First-principles data

r2SCAN run on Ga3MgBa (space group I-4m2, no. 119) finished: absorption cross section per unit volume of a small sphere in water from 400 to 700 nm = 13 μm²/μm³, absorption cross section per unit volume of a small sphere in water from 700 to 1350 nm = 5.5 μm²/μm³
r2SCAN run on MnPd5Pt6 (space group Immm) finished: net magnetic moment μ = 0.00 Bohr magnetons per atom
r2SCAN run on Yb3H8 (space group P-31m, no. 162) finished: net magnetic moment μ = 0.02 Bohr magnetons per atom
r2SCAN run on Sr7ZrB6O18 (space group R-3, no. 148) finished: elastic stiffness C15 = 3.3 GPa
r²SCAN+U run on Cr2MgCuBa2F14 (space group C2/c, no. 15) finished: m*_h,b = 46 mₑ, hole eff. mass (a direction) = 49 mₑ
r²SCAN+U run on Tl2NiRh3F12 (space group R-3m) finished: mean atoms-in-molecules (AIM) charge on Tl = 0.92 e, mean atoms-in-molecules (AIM) charge on Ni = 1.52 e, mean atoms-in-molecules (AIM) charge on Rh = 1.56 e, mean atoms-in-molecules (AIM) charge on F = -0.67 e
r2SCAN run on CrNa2F8 (space group C2/m, no. 12) finished: formation energy relative to the convex hull = 25 meV/atom, atomisation energy per atom = 3.58 eV per atom, crystallographic density D_x = 2.89 g/cc
r2SCAN run on BeCo3U2Si4 (space group P-4m2, no. 115) finished: formation enthalpy = -0.49 eV per atom
r2SCAN run on ZnSr2GeSi2 (space group P6_3/mmc, no. 194) finished: formation enthalpy = -0.50 eV per atom
r2SCAN run on Cu4RhMg5 (space group P4/mmm, no. 123) finished: Mg–Rh nearest-neighbor distance = 2.66 angstrom, Mg–Cu nearest-neighbor distance = 2.70 angstrom
HSE06 run on ZrAg2K2Se4 (space group C222, no. 21) finished: calculated bandgap energy = 2.40 eV
r2SCAN run on Sn4CuPd3Ca2 (space group P-4m2, no. 115), 119Sn nuclear gamma resonance (NGR) spectrum finished: average isomer shift relative to CaSnO3 or SnO2 = 1.80 mm/s